Calculated properties

When the complex formed by Mg at the B position and Mg at the B position (Mg_B–Mg_B) in hexagonal boron nitride (at the measured lattice, charge -1, spin 1/2, about C1 symmetry, nucleus: Mg with 4 N at 1.89 to 2.37 Å, part of the defect, 2.0 Å from the atom with the most spin) is calculated with PBEsol on HSE06 geometries (remark: this charge is never the stable one; the isotropic part lacks core polarization), the isotropic ²⁵Mg hyperfine coupling a is 5.11 MHz and the axial ²⁵Mg hyperfine coupling b (A∥ = a + 2b) is -0.51 MHz.
We ran r²SCAN on HSE06 geometries on the complex formed by H in an interstitial position and Ga at the Mg position (H_i–Ga_Mg) in MgO (magnesium oxide) (charge -1, spin 1/2, about C3v symmetry, nucleus: Mg with 6 O at 1.94 to 2.13 Å, 4.21 Å from the atom with the most spin, mean of 3 alike) (remark: this charge is never the stable one; the isotropic part lacks core polarization) and found that its isotropic ²⁵Mg hyperfine coupling a is -2.78 MHz and its axial ²⁵Mg hyperfine coupling b (A∥ = a + 2b) is -0.15 MHz.